Simulation summary

Cd3In2GeO8 (Cm) (-1% uniaxial strain along [100]) was studied in DFT-LDA, where its direction-averaged hole mass mh (harmonic mean) equals 3.763 m_0, its energy difference ΔE with respect to the unstrained lattice equals 0.648 meV atom⁻¹ and its σ_uniaxial (tensile > 0) equals -1.471 GPa.

rhombohedral Li4TaBiNb2O12 (R3) (uniaxial strain ∥ [0001]: +1.5%) was studied in r2SCAN+D3(BJ), where its direction-averaged hole mass mh (harmonic mean) equals 2.126 m_0, its energy difference ΔE with respect to the unstrained lattice equals 1.592 meV atom⁻¹ and its σ_uniaxial (tensile > 0) equals 3.216 GPa.

cubic Sb4Si3O12 (I-43d) was studied in DFT (PBEsol), where its direction-averaged hole mass mh (harmonic mean) equals 1.805 m_0.

monoclinic W2Mo2S5Se3 (Pm) was studied in GFN1-xTB (tight binding), where its direction-averaged hole mass mh (harmonic mean) equals 0.996 m_0.

trigonal In3AlGa2P6 (P31m) was studied in optB86b-vdW, where its direction-averaged hole mass mh (harmonic mean) equals 0.244 m_0.

Within r2SCAN meta-GGA, erniggliite (Tl2As2SnS6) ((0001) in-plane biaxial strain of +2.4%) (remark: doubtful) is found to have a direction-averaged hole mass mh (harmonic mean) of 0.763 m_0.

Within vdW-DF2, monoclinic GeSi2O6 (C2) ((001) in-plane biaxial strain of -3%) (remark: doubtful) is found to have a direction-averaged hole mass mh (harmonic mean) of 2.574 m_0.

pyrite-type MgTe2 (Pa-3) was studied in r2SCAN meta-GGA, where its direction-averaged hole mass mh (harmonic mean) equals 0.563 m_0.

cubic LiLaHfTiO6 (F-43m) (at 2.5 gigapascals) was studied in r2SCAN meta-GGA (remark: doubtful), where its direction-averaged hole mass mh (harmonic mean) equals 1.410 m_0.

Within GFN1-xTB (tight binding), monoclinic GeSi5N8 (Pm) ((100) in-plane biaxial strain of -2.25%) is found to have a direction-averaged hole mass mh (harmonic mean) of 1.841 m_0, an energy difference ΔE with respect to the unstrained lattice of 12.44 meV atom⁻¹ and a mean in-plane stress σ∥ (positive = tensile) of -7.796 GPa.

trigonal Mg5ZnTe6 (P31m) (with the lattice vectors of ZnCd5Te6) was studied in r2SCAN meta-GGA, where its direction-averaged hole mass mh (harmonic mean) equals 0.456 m_0.

Within DFT (PBE), tetragonal Ba2ZrSnO6 (P4/mmm) ((001) in-plane biaxial strain of +2.4%) (remark: doubtful) is found to have a direction-averaged hole mass mh (harmonic mean) of 1.235 m_0.

Pb2HfZrO6 (P4/mmm) was studied in DFT (PBEsol) (remark: doubtful), where its direction-averaged hole mass mh (harmonic mean) equals 0.714 m_0.

Within AM05, trigonal CsLiSO (P3m1) (remark: doubtful) is found to have a direction-averaged hole mass mh (harmonic mean) of 5.221 m_0.

triclinic Cd4SnGeSi2N8 (P1) was studied in PBE+D3, where its direction-averaged hole mass mh (harmonic mean) equals 1.260 m_0.

zinc-blende AlAs (F-43m) (uniaxial strain ∥ [111]: -0.75%) was studied in RPBE, where its direction-averaged hole mass mh (harmonic mean) equals 0.244 m_0.